{"formula": "Nb₂CuSi₂ (100) surface", "sg": "Immm, orthorhombic", "case": "d_slab = 5.5 Å", "xc": "DFT (r2SCAN)", "mean nearest-neighbor separation [Å]": 2.439, "geometric slab thickness excluding atomic radii [Å]": 3.876, "shortest interatomic distance [Å]": 2.298}
{"formula": "Ba₄SrAu (010) surface", "sg": "P2₁/m, monoclinic", "case": "d_slab = 12.5 Å", "xc": "DFT (r2SCAN)", "mean nearest-neighbor separation [Å]": 3.425, "geometric slab thickness excluding atomic radii [Å]": 11.94, "shortest interatomic distance [Å]": 3.089}
{"formula": "PbCdSnTe₃ (010) surface", "sg": "Imm2, orthorhombic", "case": "d_slab = 12.6 Å", "xc": "DFT (r2SCAN)", "mean nearest-neighbor separation [Å]": 2.978, "geometric slab thickness excluding atomic radii [Å]": 9.678, "shortest interatomic distance [Å]": 2.933}
{"formula": "Sr₂AgGa (010) surface", "sg": "Amm2, orthorhombic", "case": "d_slab = 6.8 Å", "xc": "DFT (r2SCAN)", "mean nearest-neighbor separation [Å]": 2.957, "geometric slab thickness excluding atomic radii [Å]": 4.583, "shortest interatomic distance [Å]": 2.636}
{"formula": "NaZr2AsTe2", "sg": "R-3m", "case": "(11-20) surface, 7.9 Å film", "xc": "DFT (r2SCAN)", "mean nearest-neighbor separation [Å]": 2.776, "geometric slab thickness excluding atomic radii [Å]": 6.827, "shortest interatomic distance [Å]": 2.600}
{"formula": "Sc2CoSi2", "sg": "C2/m", "case": "(010) surface, 5.9 Å film", "xc": "DFT (r2SCAN)", "mean nearest-neighbor separation [Å]": 2.432, "geometric slab thickness excluding atomic radii [Å]": 4.124, "shortest interatomic distance [Å]": 2.139}
{"formula": "B1 NpTe (110) surface", "case": "d_slab = 6.5 Å", "xc": "DFT-PBEsol", "mean nearest-neighbor separation [Å]": 3.009, "geometric slab thickness excluding atomic radii [Å]": 4.596, "shortest interatomic distance [Å]": 2.959}
{"formula": "MgYScAl", "sg": "F-43m", "case": "(110) surface, 10.0 Å film", "xc": "DFT (r2SCAN)", "mean nearest-neighbor separation [Å]": 3.037, "geometric slab thickness excluding atomic radii [Å]": 8.078, "shortest interatomic distance [Å]": 2.999}
{"formula": "ErTiGe", "case": "(001)-oriented slab, thickness ≈ 8 Å, La substituted for the outermost Er", "xc": "DFT-PBEsol", "mean nearest-neighbor separation [Å]": 2.796, "height difference Δz between the highest and lowest atoms [Å]": 5.659, "nearest-neighbor distance between a substituted site and the rest of the film [Å]": 3.016}
{"formula": "KIn2ClBr2", "sg": "I4/mmm", "case": "(110) surface, 6.4 Å film", "xc": "DFT-PBEsol", "mean nearest-neighbor separation [Å]": 2.970, "geometric slab thickness excluding atomic radii [Å]": 3.349, "shortest interatomic distance [Å]": 2.942}
{"formula": "Sn₃As₂S₆ (10-11) surface", "sg": "P-3, trigonal", "case": "d_slab = 13.2 Å", "xc": "hybrid DFT (HSE06)", "mean nearest-neighbor separation [Å]": 2.372, "geometric slab thickness excluding atomic radii [Å]": 11.27, "shortest interatomic distance [Å]": 2.193}
{"formula": "PtPd₆Ag₂ (100) surface", "sg": "C2/m, monoclinic", "case": "d_slab = 16.6 Å", "xc": "DFT (r2SCAN)", "mean nearest-neighbor separation [Å]": 2.736, "geometric slab thickness excluding atomic radii [Å]": 15.54, "shortest interatomic distance [Å]": 2.667}